compound, space group, system, theory, remark, result
cesium calcium telluride Cs2CaTe2, Ibam, -, HSE06, -, magnetic moment 0.00 μB per atom
aluminum orthoniobate, Pbcn, -, r2SCAN, -, shear modulus 120 GPa; Young's modulus 310 GPa
Be36Si(CN2)35N2, I-42m, -, r2SCAN, -, magnetic moment 0.00 μB per atom
rock-salt HfN, Fm-3m, dilute Sn solute, r2SCAN, -, heat of solution of Sn on N's site 7.66 eV; heat of solution of Sn on N's site at saturation 7.95 eV; change of volume by one atom of Sn on N's site 23.3 Å³
lithium bismuth magnesium oxide LiBiMgO4, Imma, -, r2SCAN, -, magnetic moment 0.00 μB per atom
(XeF2)(IF5), I4/m, gap: HSE06, "the Bethe-Salpeter equation (on r2SCAN's bands, from HSE06's gap)", -, photon energy of the first bright exciton (counted from HSE06's gap) 3.31 eV
Ca-Mg-Mo-Bi compound Ca16Mg7MoBi16, P1, -, r2SCAN+rVV10, -, magnetic moment 0.00 μB per atom
La5Ge3, P63/mcm, (11-22) surface, r2SCAN, -, work function 2.95 eV
Sr2SiO4, Pnma, -, HSE06, -, calculated least direct gap 5.28 eV; calculated band gap with spin-orbit coupling 5.20 eV
barium dysprosium oxide BaDy2O4, Pnma, -, HSE06, 4f levels left out, calculated least direct gap 4.75 eV; calculated band gap with spin-orbit coupling 4.74 eV
cobalt zinc silicide Co2ZnSi, P4/mmm, (102) surface plane, r2SCAN, "on (102), next to Co", barrier to splitting adsorbed H2O in r2SCAN 0.91 eV; barrier to splitting gaseous H2O in r2SCAN 0.55 eV; transition-state energy for splitting H2O in r2SCAN 0.552 eV
V-Zn compound V4Zn5, I4/mmm, (100) surface plane, r2SCAN, -, surface energy 1.79 J/m²
scandium selenide Sc5Se4, I4/m, -, r2SCAN+rVV10, the magnetic order is undecided, largest atomic moment 0.24 μB; magnetisation 0.00 T; size of the spin polarisation at Fermi level 0.00 %; lead of parallel spins over the best other order -1 meV per magnetic atom
titanium niobium carbide Ti2NbC3, P-3m1, -, r2SCAN, -, density 5.91 g/cm³; energy above competing phases 10 meV/atom; cohesive energy 7.33 eV/atom; states at Fermi level 0.25 per eV per atom
Sc2GeO5, C2/c, -, DD-r2SCANH with spin-orbit coupling, -, excess of the least direct gap over the band gap by DD-r2SCANH 0.01 eV
HfSnO4, P2/c, "(010) surface, on: anion", r2SCAN, -, adsorption energy of H on an anion -0.55 eV
mercury molybdenum oxide Hg2Mo2O7, P-1, -, HSE06, -, volume 15.9 Å³ per atom
silver hafnium fluoride Ag3HfF7, Cm, -, r2SCAN+rVV10, -, density 6.86 g/cm³; energy above competing phases 28 meV/atom; cohesive energy 4.54 eV/atom
CsSbO2, C2/c, -, r2SCAN, -, formation energy -1.63 eV per atom
Al15C8SbS8, C2, -, HSEsol, -, calculated band gap 0.30 eV
potassium lithium copper arsenide KLi2Cu3As2, R-3m, -, r2SCAN, -, shear modulus 19 GPa; Young's modulus 47 GPa
TiGe2O6, C2/c, -, r2SCAN, -, depth of the self-trapped electron's level 1.61 eV; electron self-trapping energy 0.65 eV; depth of the level of an electron self-trapped on Ti 1.61 eV
NaSrSnNbO6(110) surface, F-43m, -, r2SCAN+rVV10, -, semilocal electron affinity 2.98 eV; semilocal ionisation energy 6.94 eV
Sc2Se5O13, P-1, -, r2SCAN, -, volume 13.8 Å³ per atom